Computed values

r2SCAN meta-GGA run on Ba6Ni5O15(11-23) surface (No. 155) (remark: may be polar) finished: surface energy = 1.05 J/m2
r2SCAN meta-GGA run on GaSb2Ti5(001) surface (No. 140) finished: surface energy = 1.65 J/m2
r2SCAN+D4 run on I2Se2V(100) surface (No. 12) finished: surface energy = 0.19 J/m2
r2SCAN meta-GGA run on Ag2AsCuO4(112) surface (No. 1), alternate slab termination (remark: may be polar) finished: surface energy = 0.56 J/m2
r2SCAN+rVV10 run on beta-cadmium indium selenide(101) surface (No. 82) (remark: may be polar) finished: surface energy = 0.57 J/m2
r2SCAN meta-GGA run on Fe5Ni7(112) surface (No. 123) finished: surface energy = 2.48 J/m2
r2SCAN meta-GGA run on Mn2Si(110) surface (No. 139) finished: surface energy = 1.61 J/m2
r2SCAN meta-GGA run on MgZnO2 (Pmc21), (110) surface finished: surface energy = 1.30 J/m2
r2SCAN meta-GGA run on Mo4O15Y2(011) surface (No. 14) finished: surface energy = 0.53 J/m2
r2SCAN meta-GGA run on nickel orthotitanate(310) surface (No. 227) finished: surface energy = 1.81 J/m2
r2SCAN meta-GGA run on t-zirconium(IV) oxide(101) surface finished: surface energy = 1.24 J/m2; vs observed: ZrO2 (tetragonal, P42/nmc): mean surface energy = 0.9 J/m² (nanostructure, surface enthalpy, nanocrystalline samples, area from XRD crystallite size, oxide melt solution calorimetry)
r2SCAN+rVV10 run on AuCu7(110) surface (No. 225) finished: surface energy = 1.96 J/m2
r2SCAN meta-GGA run on Al2Ca2O9Sn2(101) surface (No. 60) finished: surface energy = 1.77 J/m2
r2SCAN meta-GGA run on Ca2MnP3Pd7(100) surface (No. 119) finished: surface energy = 1.29 J/m2
r2SCAN+rVV10 run on MnPaSi2(010) surface (No. 63) finished: surface energy = 1.48 J/m2
rev-vdW-DF2 run on 1T-moly disulfide(20-21) surface (remark: perhaps lowered by a distortion) finished: surface energy = 0.44 J/m2
r2SCAN meta-GGA run on Ba24CrO40Sn7(110) surface (No. 82) finished: surface energy = 0.66 J/m2
r2SCAN meta-GGA run on LiPd (P-6m2), (11-21) surface finished: surface energy = 1.28 J/m2
r2SCAN meta-GGA run on Ba3O4Sn(301) surface (No. 31) (remark: may be polar) finished: surface energy = 0.48 J/m2
r2SCAN+rVV10 run on α-zirconium(20-21) surface finished: surface energy = 2.00 J/m2; vs observed: Zr (α (hcp), P63/mmc): mean surface energy = 1.9 J/m²
r2SCAN+rVV10 run on CdSe2O5 (C2/c), (22-1) surface finished: surface energy = 0.39 J/m2
DFT (PBEsol) run on YSn2 (Cmcm), (010) surface finished: surface energy = 1.00 J/m2
r2SCAN meta-GGA run on magnesium thioindate(100) surface (No. 227) finished: surface energy = 0.63 J/m2
r2SCAN meta-GGA run on Sc2RhIn (P4/mmm), (102) surface finished: surface energy = 1.18 J/m2
r2SCAN meta-GGA run on AlCoSi(001) surface (No. 11), spin-unpolarized finished: surface energy = 1.59 J/m2
r2SCAN meta-GGA run on FeNiCuGe2 (Pmma), (012) surface finished: surface energy = 1.51 J/m2
r2SCAN meta-GGA run on VFe (Pm-3m), (210) surface finished: surface energy = 2.70 J/m2
r2SCAN meta-GGA run on Y2CoGe4 (Amm2), (110) surface, no spin finished: surface energy = 1.28 J/m2
r2SCAN meta-GGA run on Al3O7SmSr(331) surface (No. 35) finished: surface energy = 1.54 J/m2
r2SCAN+rVV10 run on BiCaO3(110) surface (No. 14) finished: surface energy = 1.02 J/m2
r2SCAN meta-GGA run on SnTi6Zn(110) surface (No. 200) finished: surface energy = 1.89 J/m2
r2SCAN meta-GGA run on Ag24S32Sb7Ta(11-1) surface (No. 8) finished: surface energy = 0.29 J/m2